Calculated properties

With r2SCAN ΔSCF, we obtain for a metal with a share of the trapped electrons at interstitial H (charge -1; with two electrons trapped on metals) in In-Ga-Zn oxide (amorphous, 5:1:3 metal atomic ratio) (remark: not checked against measurements; a learned potential made the glass; most sites may ionize in a larger cell; some sites aren't minima in HSE06; most sites include a lasting rearrangement of the glass; most sites are probably less stable than at charge +1) a 1-sigma scatter of the In 3d core-electron binding energy shift (ΔCEBE) across 21 sites where the atom concerned is indium of 0.23 eV.
With RPBE//r2SCAN+rVV10, we obtain for the reaction BH3(g) → BH2* + H* (dissociative adsorption) at the two atoms of one dimer (bare Ge and bare Ge) on clean Ge(001)-2×1, strained by −1.5% in its plane (2.48 nm² cell) (remark: r2SCAN+rVV10 missed its lab check on barriers) a forward reaction barrier from the adsorbed state of 0.20 eV and an energy of the transition state above the separated reactants of -0.65 eV.
Calculations on Hf₀.₅Zr₀.₅O₂:Ce (Pca2₁, Ce on 6.25% of cation sites) ((001) film at -1% biaxial strain, one quasi-random Hf15Zr15Ce2O64 cell, lowest unconstrained path found for polarization reversal in 32 formula units) with r2SCAN meta-GGA (remark: not checked against measurements) yield a switching barrier Eb of 36.6 meV per formula unit.
With HSE06 hybrid DFT, we obtain for a stack of Al-doped HfO2/SiO2 on Si(001) (interface 4, the lower (001) face of Si against SiO2) (remark: one small model of the interface; this method missed its lab check) a valence band discontinuity, Ev(Si) − Ev(amorphous SiO₂) of 3.81 eV and a conduction-band discontinuity ΔEc, amorphous SiO₂ minus Si of 2.54 eV.
Calculations on the reaction Ir(cyclo[CCH2CH2CHCHCH2CH2CH])* → Ir* + cyclo[CCH2CH2CHCHCH2CH2CH]* on Ir(111) precovered with 3.9 C per nm² (1.03 nm² cell) with harmonic transition-state theory on optB88-vdW//rev-vdW-DF2 (remark: the same calculation in rev-vdW-DF2 missed its lab check on clean surfaces' barriers; the layer rearranges into a higher form than its reference, and a lower one may exist; the search may have missed a lower arrangement of the layer; a lower path may have been missed; DFT didn't follow the whole path) yield a log10(kf/s⁻¹) at 200 °C of -10.5, a log10(kf/s⁻¹) at 300 °C of -6.5, a log10(kf/s⁻¹) at 400 °C of -3.6 and a log10(k_rev/s⁻¹) at 300 °C, per site at unit coverages of 7.8.
With HSE06 hybrid DFT, we obtain for an N dangling bond (backed by two Si and one Ga) near the interface of Si3N4 on the polar faces of GaN (1.3 Å into the amorphous Si3N4 from interface 1, the Ga face, (0001), of GaN against Si3N4, total charge 0, reaction: N• + H2 → N-H + H) (remark: one path at one site in one model; the start was held apart, and is no minimum; the H2 is bound to the site; the released atom ends up bonded, not free; a doubtful saddle; no saddle lies above both ends; not checked against measurements) an ETS − EIS of 0.00 eV.
With RPBE//rev-vdW-DF2, we obtain for the reaction SiF2I2* → SiF2I* + I* on Si-terminated Mo3Si(110) (remark: not checked against measurements) a reaction energy relative to isolated adsorbed species, without coadsorbate interactions of -0.71 eV.
With B2GP-PLYP-D3(BJ)//ωB97X-D3(BJ), we obtain for the gas-phase dissociation Cu(hfac)(vtms) → Cu(hfac) + SiMe3(vinyl) (hfac: hexafluoroacetylacetonato, vtms: vinyltrimethylsilane) (remark: not checked against measurements) a 0 K bond dissociation energy of 1.98 eV.
Calculations on an O atom (bonded to 1 In, 1 Ga and 2 Zn; 2.50 Å from the defect) at an O vacancy holding two H (charge 0; as two H on metals; the missing O was bonded to 1 In and 3 Zn; nearest metals Zn at 1.8 Å, In at 2.1 Å, Zn at 2.1 Å, Zn at 2.6 Å and Zn at 3.5 Å) in In-Ga-Zn oxide (amorphous, 1:1:2 metal atomic ratio) with r2SCAN meta-GGA (remark: not checked against measurements; a learned potential made the glass; with the core hole its sign may differ) yield an initial-state O 1s core-level binding energy shift relative to the O average in the defect-free film of 0.33 eV and a defect-induced initial-state shift in the O 1s binding energy of the same atom of 0.19 eV.
Calculations on the gas-phase reaction e + MoCl₄(OH) → OH⁺ + MoCl₄ + 2e with B2GP-PLYP-D3(BJ)//ωB97X-D3(BJ) (remark: not checked against measurements) yield a thermodynamic threshold energy at 0 K of 15.55 eV.
With HSE06 hybrid DFT, we obtain for a Ge dangling bond back-bonded to three Ge atoms near the GeO₂/Ge(111) interface (1.0 Å into the Ge from interface 1, Fermi level at the VBM of Ge, against H2 molecules) (remark: one site in one model; not checked against measurements) an E_form(q = +1) with respect to the H-passivated site of 1.01 eV, an E_form(q = 0) with respect to the H-passivated site of 0.78 eV and an E_form(q = -1) with respect to the H-passivated site of 0.91 eV.
With LC-ωPBE-D3(BJ)/SMD//B3LYP-D4 with no outer waters and a literature proton hydration energy, we obtain for the aqueous acid–base equilibrium [MoO₂(C₃H₃O₄)(OH)(H₂O)] ⇌ H⁺ + [MoO₂(C₃H₂O₄)(OH)(H₂O)]⁻ (ligand, in any protonation state: malonate) (remark: the same calculation in ωB97M-V/SMD missed its lab check; the method's mean absolute error on like measurements is 4.1 log units) an acid dissociation constant (pKa) at 25 °C of -1.4.